At the r2SCAN+rVV10 with HSE06 band edges level, Cmcm MgTi2O5(001) on R-3 MgTiO3(10-14), fit 3 shows a valence offset (film less substrate) of 0.677 eV and a conduction offset (film less substrate) of -0.139 eV.
At the r2SCAN+rVV10 level, an YAg(100)/FeP2(010) stack, fit 4 (remark: this method failed a lab check: work of separation) shows a work of separation of 2.74 J/m².
According to r2SCAN+rVV10, I41/amd YPO4(100) on P63/mmc MoTe2(0001) has a work of separation of 0.397 J/m², a shortest distance across of 3.15 Å and an interface dipole of 0.236 eV.
According to r2SCAN+rVV10, a TaC(100)/Ge2Sb2Te5(0001) stack has a shortest distance across of 3.08 Å and an interface dipole of -0.552 eV.
At the r2SCAN+rVV10 level, a Cu6Sn5(001)/Sr3SiO5(100) stack shows a shortest distance across of 1.93 Å and an interface dipole of 2.34 eV.
At the r2SCAN+rVV10 level, a Pd(111)/La2O2S(0001) stack, fit 2 shows a shortest distance across of 2.14 Å and an interface dipole of 1.69 eV.
At the r2SCAN+rVV10 level, a MnF2(100)/BaHBr(001) stack shows a work of separation of 0.263 J/m², a shortest distance across of 2.85 Å and an interface dipole of 0.438 eV.
At the r2SCAN with HSE06 band edges level, CrRh in contact with amorphous ZrO2 (remark: a learned potential made the glass; doubtful) shows a hole barrier of 3.61 eV.